| formula | symmetry | functional | result |
|---|---|---|---|
| YB2C | R-3m | r2SCAN | density 4.49 g/cc; DOS(EF) 0.219 per eV per atom |
| aluminum vanadate | P-1 | r2SCAN | density 3.33 g/cc; decomposition energy (negative if stable) -36 meV/atom; cohesive energy Ec 6.13 eV atom⁻¹ |
| Li4CoH4 | I4/m | r²SCAN+rVV10 | formation energy -0.30 eV atom⁻¹ |
| Li2Zn2GeTe5 | C2 | r2SCAN | calculated band gap 1.31 eV |
| TlAgI2 | I4/mcm | r²SCAN+rVV10 | density 7.14 g/cc; decomposition energy (negative if stable) -2 meV/atom; cohesive energy Ec 2.62 eV atom⁻¹ |
| PtRhO2 | R-3m | r2SCAN | formation energy -0.71 eV atom⁻¹ |
| LiAu8 | I4/mmm | r2SCAN | formation energy -0.17 eV atom⁻¹ |
| BaPd | Cmcm | r2SCAN | volume 30.6 Å3/atom |